First-principles data

According to DFT (PBEsol), tetragonal MgPbO2 (P4/nmm) has a computed band gap of 1.8 eV.

According to DFT (PBE), monoclinic GeSiN2O (Cm) (-1% strain applied along the [100] axis) has a maximum first-shell bond length around nitrogen of 1.851 Å and an average strain perpendicular to the loading direction of 0.166 %.

At the MACE-MPA-0 (machine-learned potential) level, Si4GeC3 (P-43m) (-1% uniaxial strain along [111]) shows an energy relative to the unstrained structure of 1.019 meV/atom and a σ_uniaxial (tensile > 0) of -2.543 GPa.

At the DFT-LDA level, monoclinic AuCrO2 (C2/m) shows a total magnetic moment per atom of 0.0 μ_B/atom.

At the DFT (PBEsol) level, tetrataenite (FeNi) (remark: without LO-TO splitting) shows a maximum zone-center phonon frequency (no LO-TO splitting) of 301 cm⁻¹.

At the DFT (PBE) level, hexagonal Sr2TlAsI2 (P-6m2) ((0001) biaxial strain, ε_∥ = +2.25%, ε_⊥ = 0) shows a computed band gap of 0.4 eV.

At the PET-OMat-S (machine-learned potential) level, a 2D sheet of TiGePTe2 (biaxial strain ε_∥ = +1%) (remark: without LO-TO splitting) shows a maximum zone-center phonon frequency (no LO-TO splitting) of 271 cm⁻¹.

According to SevenNet-0 (machine-learned potential), Al2AsP (P3m1) (+3% biaxial strain in the (10-10) plane, other dimensions held) has an energy relative to the unstrained structure of 22.04 meV/atom and an average of the two in-plane principal stresses (tension taken as positive) of 4.989 GPa.

According to DFT (PBE), rhombohedral Li4AgCuBi2 (R3m) has a formation energy of -0.3 eV atom⁻¹.

At the DFT (PBEsol) level, 2H-SiC (uniaxial [11-20] strain of -2.25%, laterally clamped) shows a static relative permittivity of 11. Experiment gives unstrained SiC (hexagonal (listed as wurtzite), P63mc) a static permittivity of 10.32.

According to DFT-LDA, AgInHf2O6 (P4/mmm) (remark: doubtful: it includes the strain energy of another functional's geometry) has a formation energy of -2.4 eV atom⁻¹.

At the DFT (PBE) level, tetragonal ordered Hf0.75Ti0.25N (I4/mmm) (ε_biax = +1.2% in the (001) plane) shows a lattice strain perpendicular to the (001) planes of -0.474 %.

At the HSE06+D4 level, monoclinic CuGaSiO4 (Cc) ((001) biaxial strain, ε_∥ = +3%, ε_⊥ = 0) shows a computed band gap of 1.7 eV.

According to LAK, zircon GdVO4 (ε_biax = -2% in the (110) plane) has an electron band mass of 1.13 m₀.

According to EAM (force field), tetragonal FeCo6Pt7 (P4/mmm) (under 10 GPa) has a volume of 12 Å3/atom.

At the WC level, orthorhombic NaCuO2 (Cmc2_1) shows a computed min. direct gap of 1.388 eV.